First-principles data

We ran HSE06 on r²SCAN geometries on an O atom (bonded to 1 Ga and 3 Zn; 3.87 Å from the defect) at an O vacancy (charge +2; the missing O was bonded to 4 Zn; nearest metals Zn at 1.9 Å, Zn at 2.0 Å, Zn at 2.3 Å, Zn at 2.4 Å and Ga at 2.9 Å) in amorphous Ga-Zn oxide (Ga:Zn = 1:5) (remark: such values missed their lab check; a learned potential made the glass) and found that its ¹⁷O NMR quadrupolar coupling parameter C_Q is 3.34 MHz.

When an O atom (bonded to 2 Ga and 1 Zn; 3.70 Å from the defect) at an O vacancy holding one H (charge -1; as H on metal; the missing O was bonded to 2 Ga and 1 Zn; nearest metals Ga at 1.7 Å, Ga at 2.0 Å, Zn at 2.2 Å, Ga at 3.6 Å and Ga at 3.6 Å) in amorphous GaZnO_x (Ga/Zn = 1/1) is calculated with r2SCAN meta-GGA (remark: such values missed their lab check; a learned potential made the glass; metals trap two of the electrons), the ¹⁷O NMR quadrupolar coupling parameter C_Q is 5.74 MHz and the electric field gradient asymmetry parameter is 0.20.

When an O atom (bonded to 3 Ga; 3.26 Å from the defect) at interstitial H (charge -1; as a hydroxyl; nearest metals Ga at 2.3 Å, Ga at 2.3 Å, Zn at 3.0 Å, Ga at 3.0 Å and Ga at 3.1 Å) in amorphous GaZnO_x (Ga/Zn = 5/1) is calculated with LAK on r²SCAN geometries (remark: such values missed their lab check; a learned potential made the glass; the structure isn't a minimum in HSE06; metals trap two of the electrons), the ¹⁷O NMR quadrupolar coupling parameter C_Q is 5.39 MHz.

We ran HSE06 on r²SCAN geometries on an O atom (bonded to 3 In at 2.07 to 2.18 Å) in amorphous In-Zn oxide (In:Zn = 2:1) (defect-free, quenched sample 6) (remark: such values missed their lab check; a learned potential made the glass) and found that its ¹⁷O NMR quadrupolar coupling parameter C_Q is 1.79 MHz.